First-principles data

compound & system & functional & remark & result \\
\hline
SiO2 (amorphous, 4.1 surface OH per nm²) & C atom (in C3H7Cl2Si; bonded to 2 H, C and Si) of the adsorbed product of the step O-H* + Si(nPr)Cl3 → O-Si(nPr)Cl2* + HCl, adsorbed at an areal density of 0.69/nm² & r2SCAN on r2SCAN+rVV10 geometries & one small patch, and a learned potential made the glass; the surface is metastable, as it has a lower form; the product may have lower forms & Bader charge of C (ground state) -0.74 e; Bader charge of C (with the core hole, counting its charge) -1.41 e; adsorbate's gain of Bader electrons with the core hole (which overstates the charge transfer) 0.07 \\
Ru(0001), with a quarter layer of O in hcp hollows (2×2) & C atom (bonded to 3 H and C; one of 2 alike) of intact adsorbed acetone, coverage 0.99 per nm² & r2SCAN on r2SCAN+rVV10 geometries & - & Bader charge of C (ground state) -0.07 e; Bader charge of C (with the core hole, counting its charge) -1.14 e; adsorbate's gain of Bader electrons with the core hole (which overstates the charge transfer) 0.51; range of the initial-state C 1s shifts over the like atoms (highest less lowest) 0.19 eV \\